Calculated properties

We ran r2SCAN+rVV10 on a bilayer of GaSe-type In2SSe (S-In-In-Se from the bottom) in AbbA AccA stacking (sites lettered from the bottom, anions in capitals) (remark: not checked against measurements) and found that its relative stacking energy (reference: AbbA BaaB) is 84.04 meV per unit cell, its vertical distance between the nearest atomic planes of adjacent layers is 3.817 angstrom and its out-of-plane potential difference (top minus bottom, in vacuum) is 371.8 mV.
We ran optB88-vdW//rev-vdW-DF2 on the reaction Ru(CH2CHCHCH2)(PhEt)(g) + 26/3 O3(g) → Ru(s) + 12 CO2(g) + 6 H2(g) + 2 H2O(g) (PhEt: ethylbenzene) (remark: this method missed its lab check, putting depositions too far uphill) and found that its ΔE_elec of reaction is -64.39 eV, its Gibbs free energy of reaction at 200 °C and 1 bar partial pressure of each gas is -71.40 eV, its Gibbs free energy of reaction at 300 °C and 1 bar partial pressure of each gas is -72.72 eV and its Gibbs free energy of reaction at 400 °C and 1 bar partial pressure of each gas is -74.04 eV.
When the reaction of adsorbed AlI2 with adsorbed CuCl to form adsorbed AlClI2 and an adsorbed copper atom on Al/Cu-terminated θ-CuAl2(101) is calculated with harmonic transition-state theory on RPBE//rev-vdW-DF2 (remark: the saddle is only one stage's, and another may be higher; DFT didn't follow the whole path), the log10 of the forward reaction rate per site in s⁻¹ at unit coverages and 200 °C is 10.6, the log10 of the forward reaction rate per site in s⁻¹ at unit coverages and 300 °C is 10.9, the log10 of the forward reaction rate per site in s⁻¹ at unit coverages and 400 °C is 11.2 and the log10 of the backward rate constant in site⁻¹ s⁻¹ at 300 °C and unit coverages is 8.7.
When an O atom (bonded to 2 In and 1 Zn; to 2 In, 1 Ga and 1 Zn without the defect; 2.93 Å from the defect) at an O vacancy (charge 0; the missing O was bonded to 2 Ga and 1 Zn; nearest metals Ga at 1.3 Å, Zn at 1.9 Å, Ga at 2.7 Å, Zn at 2.8 Å and In at 3.4 Å) in a-In–Ga–Zn–O with cation ratio In:Ga:Zn = 2:1:2 is calculated with DFT (r2SCAN) (remark: such values missed their lab check; a learned potential made the glass; includes a lasting rearrangement of the glass), the ¹⁷O quadrupole coupling constant (C_Q) is 4.85 MHz and the η_Q is 0.37.
We ran r2SCAN on r2SCAN+rVV10 geometries on a C atom (bonded to H and 2 C, and to La of the surface) of intact adsorbed acetylacetone (enol) on hydroxylated hexagonal La2O3(0001), with 10.0 OH per nm² (coverage 0.83 per nm²) (remark: one of several forms of this termination; the surface is metastable, as it has a lower form; at best metastable, as a reacted form is lower; a bond of the surface opens; a little less sure, as it converged slowly) and found that its q_Bader(C) with the core hole (hole charge included) is -1.25 e and its extra electrons in the adsorbate's Bader volumes with the core hole relative to the ground state (overestimate of charge transfer) is 0.21.
When GaP (F-43m) with Zn on 6.25% of the Ga sites (1.5×10²¹ cm⁻³) (periodic array of neutral dopants, at the undoped r2SCAN lattice, no spin-orbit coupling) is calculated with LAK on r2SCAN geometries (remark: the same calculation in HSE06 missed its lab check), the rigid-band optical mass of the undoped host at the same hole density is 0.510 m_0 and the unscreened free-carrier plasma energy from rigid emptying of the undoped host's valence bands to the same hole concentration is 2.04 eV.
When heavily Pb-doped 4H-SiC (P6_3mc) with 6.25% substitution on the C sublattice (3.0×10²¹ cm⁻³) (neutral impurity under periodic boundary conditions, hexagonal-layer site surrounded by 4 Si, site-symmetry group 3m, cell held at the undoped r2SCAN lattice, without spin-orbit coupling) is calculated with DFT (r2SCAN) (remark: not checked against measurements; the structure may be peculiar to so small a cell; another form is close in energy, and other methods may prefer it; the doped cell is a semimetal), the calculated mean energy of the third-lowest impurity band in the gap (above the valence band edge) is 2.74 eV, the calculated bottom of the third-lowest impurity band in the gap (above the valence band edge) is 2.37 eV, the calculated top of the third-lowest impurity band in the gap (above the valence band edge) is 3.29 eV, the filling of the third-lowest impurity band in the gap is 19 %, the share on Pb of the third-lowest impurity band in the gap is 32 % and the share on Pb's neighbors of the third-lowest impurity band in the gap is 23 %.
We ran r2SCAN+rVV10 on one yttrium atom on an unsupported 1H-phase MoTe2 monolayer with one tellurium vacancy on the upper side (adatom arriving from the upper side, at its relaxed position) (remark: this method missed its lab check) and found that its height above the mid-plane of the sheet is 2.19 angstrom.
We ran hybrid DFT (HSE06) on a Li_Ba center in rhombohedral BaTiO3 (remark: the host's gap is unsure; not checked against measurements) and found that its (+/3+) defect level above the top of the valence band is 0.86 eV, its (+/3+) defect level below the bottom of the conduction band is 3.30 eV, its (-/+) defect level above the top of the valence band is 0.91 eV and its (-/+) defect level below the bottom of the conduction band is 3.24 eV.
When Zn on Hf's site near the interface of amorphous HfO2 on amorphous InGa3Zn2O8 (2.5 Å into the amorphous HfO2 from interface 2, at a site bonded to 6 O) is calculated with hybrid DFT (HSE06) (remark: one site in one model; this method missed its lab check), the isotropic O-17 hyperfine coupling constant of the atom with the largest spin density, charge state +1 is -50.6 MHz.
When tin diffusion along the CSL heterointerface of Rh(111) and O-terminated low-quartz SiO2(0001) (13:4 coincidence cell, rotation angle 13.9°, SiO2 strained by -1.5% and -1.5%) is calculated with DFT (r2SCAN) (remark: this method missed its lab check; an idealized interface; metastable, as the host can rebuild around the defect), the relative energy of the Sn interstitial or interstitialcy, referenced to the most stable Sn state there is 0.62 eV.
We ran HISS on a vacant O site with NH introduced, near the interface of amorphous HfO2 on amorphous In2O3 (z = 2.0 Å into amorphous HfO2, with z = 0 at interface 1) (remark: one site in one model; a lower state of another sort isn't counted; a lower structure may be missing; the passivant doesn't stay bonded at the defect; the defect moves or rebonds away from this site; a nearby site is lower; not checked against measurements) and found that its energy released on binding a free NH radical with the Fermi level at the top of the amorphous In2O3 valence band is 10.57 eV and its NH binding energy E_b (vs. free radical, positive = bound, E_F at a-In2O3 midgap) is 4.65 eV.
When gaseous SnCl2(OEt) (name: dichloro(ethoxo)tin) is calculated with G0W0@ωB97X-D3(BJ)//ωB97X-D3(BJ) (remark: not checked against measurements), the ionisation energy of occupied level 13, counted from the highest, degenerate levels grouped is 13.9 eV, the ionisation energy of occupied level 14, counted from the highest, degenerate levels grouped is 14.6 eV, the ionisation energy of occupied level 15, counted from the highest, degenerate levels grouped is 15.5 eV, the ionisation energy of occupied level 16, counted from the highest, degenerate levels grouped is 15.7 eV, the ionisation energy of occupied level 17, counted from the highest, degenerate levels grouped is 16.2 eV and the ionisation energy of occupied level 18, counted from the highest, degenerate levels grouped is 17.0 eV.
When the gas-phase dissociative electron attachment e⁻ + PtCp(OH) → Pt(OH) + Cp⁻ is calculated with CCSD(T)//ωB97X-D3(BJ) (remark: not checked against measurements), the thermodynamic energy threshold E_thr at 0 K is 1.79 eV.
When the reaction O-H* + CoCp2 → O-Co(C5H5)* + CpH (first ligand exchange) on hydroxylated m-HfO2(-111) with 2.3 terminal and 2.3 bridging OH groups per nm² (surface cell area 1.31 nm²) is calculated with r2SCAN+rVV10, the transition-state interatomic distance of the H–C bond made in the reaction is 1.35 angstrom, the transition-state interatomic distance of the Co–O bond made in the reaction is 1.88 angstrom, the TS bond length of the O–H bond that is cleaved is 1.31 angstrom, the TS bond length r(Co–C), shortest of 5 bonds broken in the reaction is 2.17 angstrom, the TS bond length r(Co–C), longest of 5 bonds broken in the reaction is 3.69 angstrom and the lower bound on ν‡ (imaginary mode, absolute value) is 1008 cm-1.
When diffusion of interstitial tin in Nb4N3 in I4/mmm, No. 139 is calculated with PBEsol on r2SCAN geometries (remark: not checked against measurements), the activation energy for migration within the (001) plane is 3.04 eV, the E_m (3D), upper bound is 4.01 eV and the solution energy at the highest saddle point, relative to bulk Sn is 10.29 eV.
When the Hf_Y–O_i center in C-type Y2O3 (charge +1, C1 symmetry, local vibrational mode: the only one, mainly a stretch of O-O) is calculated with HSE06 at r2SCAN's lattice (remark: its lab check passed, but had no case like this), the vibrational frequency in the harmonic approximation is 1000 cm-1.
When GaEt3 adsorbed on bare MgO(100) (molecular adsorption, coverage 0.71 nm⁻²) is calculated with r2SCAN+rVV10, the substrate deformation energy E_def,sub is 0.23 eV, the E_def(adsorbate) is 0.54 eV, the adsorbate-surface interaction energy E_int at the adsorbed geometry is -2.24 eV and the ΔE_c,nl on adsorption (nonlocal dispersion term) is -0.52 eV.
We ran r2SCAN + one-dimensional multiphonon theory with HSE06 coupling on an Os_In center in bixbyite In2O3 in Ia-3, No. 206 (In site type: 6 × O at mean 2.18 Å, spin polarization 3 μB at q = +2 and 2 μB at q = +1) (remark: from an extrapolated curve; depends on where the coupling is taken; such values missed their lab check badly, and real capture can be far faster) and found that its electron-capture cross section of the +2 charge state at 300 K, direct multiphonon process is 3.4e-15 cm².
When gaseous Ga(NMe3) (name: (trimethylamine)gallium) is calculated with binary-encounter-Bethe (BEB) theory on G0W0 levels//ωB97X-D3(BJ) (remark: not checked against measurements), the total ionisation cross section σ_ion for 8 eV electrons is 1.88 Å², the total ionisation cross section σ_ion for 10 eV electrons is 2.85 Å², the total ionisation cross section σ_ion for 12 eV electrons is 3.77 Å², the total ionisation cross section σ_ion for 15 eV electrons is 5.25 Å², the total ionisation cross section σ_ion for 20 eV electrons is 8.32 Å² and the total ionisation cross section σ_ion for 30 eV electrons is 12.6 Å².
We ran r2SCAN+rVV10//rev-vdW-DF2 on AlCl3 adsorbed on Al/Ni-terminated NiAl(110) precovered with 22.4 Ni per nm² (0.94 nm² cell) (remark: the same calculation in rev-vdW-DF2 missed its lab check on clean surfaces; the surface itself rearranges; may include the slab's own magnetism; the program warned about an electronic state; the layer rearranges into a higher form than its reference, and a lower one may exist) and found that its adsorbate binding energy (negative = attractive) is -3.23 eV and its change in E_ads with respect to the pristine surface (positive = less strongly bound) is -1.40 eV.
We ran ωB97M-V//ωB97X-D3(BJ) on the gas-phase formation of Hf(SiCl3)Cl3 and SiCl4 from HfCl4 and Si2Cl6 by silylation and found that its Eckart tunneling coefficient of the highest-lying transition state at 100 °C is 1, its Eckart tunneling coefficient of the highest-lying transition state at 200 °C is 1, its Eckart tunneling coefficient of the highest-lying transition state at 300 °C is 1 and its Eckart tunneling coefficient of the highest-lying transition state at 400 °C is 1.
We ran RPBE//rev-vdW-DF2 on the reaction SiHBr* → SiH* + Br* on Si-terminated Mo5Si3(110) and found that its activation energy from the adsorbed reactant is 0.66 eV.
When Si2H6(ads) → 2 SiH3(ads) on Mo(321) with 6.3 preadsorbed Br atoms per nm² (1.11 nm² surface supercell) is calculated with harmonic transition-state theory on rev-vdW-DF2 (remark: this method missed its lab check on clean surfaces' barriers; the layer rearranges into a higher form than its reference, and a lower one may exist; the barrier may be far too high, as the path may not begin at the reactant's lowest pose; only an estimate, as no saddle converged), the log10 of the backward rate constant in site⁻¹ s⁻¹ at 300 °C and unit coverages is -12.5.
When orthorhombic antipolar HfO2 (space group No. 61, Pbca) containing uncompensated oxygen vacancies on 3.12% of the O sublattice (epitaxially matched to polar-phase (001) at -2% in-plane biaxial strain, oriented to minimize its own energy, Hf32O62 cell) is calculated with HSE06 on r2SCAN+rVV10 geometries (remark: not checked against measurements), the energy difference from the polar Pca2_1 film, E − E_film(Pca2_1) is -52.3 meV per formula unit.
When a free-standing 1.13 nm thick (101) film of W2N in I41/amd (18 atomic layers, both faces W-terminated and cut 0.94 Å above the next N/W layer, 300 K, current along [010]) is calculated with RPBE on rescaled r2SCAN geometries (remark: not checked against measurements; functionals differ widely on its moments), the ballistic electrical conductance per unit width with a rigid -0.2 eV shift of the Fermi level is 6.40 G₀/nm, the ballistic electrical conductance per unit width with a rigid -0.1 eV shift of the Fermi level is 6.40 G₀/nm, the ballistic electrical conductance per unit width with a rigid +0.1 eV shift of the Fermi level is 6.88 G₀/nm and the ballistic electrical conductance per unit width with a rigid +0.2 eV shift of the Fermi level is 6.59 G₀/nm.
We ran r2SCAN+rVV10 on a surface Al atom (bonded to 6 O; 1.7 Å below the adsorbate-free surface's top heavy atom) beside reacted HBr (split into Br (on Al) and H (on O)) on hydroxylated α-Al2O3(1-102), with 4.1 terminal OH and 4.1 bridging OH per nm² (coverage 0.82 per nm²) (remark: other products may be lower) and found that its d_min(Al–O) is 1.79 angstrom and its Al-O bond length (max) is 1.99 angstrom.
We ran ωB97X-D3(BJ) on the gas-phase ligand exchange CuCl + Si(CH3)3(N(CH3)2) → Cu(N(CH3)2) + SiCl(CH3)3 and found that its newly formed Cu–N bond distance in product 1 is 1.83 angstrom, its Mayer bond index for the Cu-N bond formed in the first product is 0.94, its q_Cu (Hirshfeld, product 1) is 0.36 e, its interatomic distance R(Si-Cl) of the newly created bond in the second product is 2.08 angstrom, its BO_Mayer(Si–Cl) of the new bond in product 2 is 1.09 and its q_Hirshfeld(Si) in product 2 is 0.39 e.
When a single nickel adatom on copper (100) subjected to 1.5% in-plane biaxial compression is calculated with transition-state theory on PBEsol with r2SCAN+rVV10's prefactor (remark: not checked against measurements), the site-to-site jump frequency per path along the easiest direction at 25 °C is 0.065 s⁻¹, the site-to-site jump frequency per path along the easiest direction at 100 °C is 38 s⁻¹, the site-to-site jump frequency per path along the easiest direction at 250 °C is 53000 s⁻¹ and the site-to-site jump frequency per path along the easiest direction at 400 °C is 3e+06 s⁻¹.
When the reaction O(g) → O(surface) on Ag(111) surface carrying 13.9 adsorbed oxygen atoms per nm², with no termination before adsorption (surface unit cell of 0.86 nm²) is calculated with rev-vdW-DF2//r2SCAN+rVV10 (remark: r2SCAN+rVV10 missed its lab check; a rebuilt layer, which a real surface needn't reach), the mean differential reaction energy over the range from zero to this coverage is -3.49 eV.
When V-doped SiGe (F-43m, 7.3×10²⁰ cm⁻³, 3.12% of Si sites substituted) (ordered alloy, periodically repeated neutral dopants, lattice constants fixed at the undoped r2SCAN values, no SOC) is calculated with HSE06 on r2SCAN geometries (remark: not checked against measurements; unreliable, as the coarse k-mesh may polarize the carriers falsely), the VBM exchange splitting ΔE_ex (minority − majority) is 0.217 eV and the minority-minus-majority spin splitting of the conduction band minimum (CBM) is 0.016 eV.
We ran hybrid DFT (HSE06) on a Pd_Ga center in beta-Ga2O3 (charge 0, spin 1/2, on the Ga site with 6 O at a mean 2.00 Å, about C1 symmetry, nucleus: O with 2 Ga at 1.81 to 1.89 Å and 1 Pd at 2.17 Å, 2.17 Å from the atom with the most spin) and found that its net p-electron spin within the atom's projector augmented-wave sphere is 0.133 electrons.